{"formula": "a-Al2O3 with an OH site density of 7.2 sites/nm²", "case": "reaction O-H* + MoOCl4 → O-MoOCl3* + HCl at a full inhibitor layer of aniline (bound by aniline + OH* → C6H6N* + H2O; 4.5 per nm²), 1.11 nm² supercell", "xc": "optB88-vdW//r²SCAN+rVV10", "remark": "not checked against measurements; one patch of a glass that a learned potential made; the slab has a lower form", "ΔEr for non-interacting reactants going to non-interacting products [eV]": 1.97}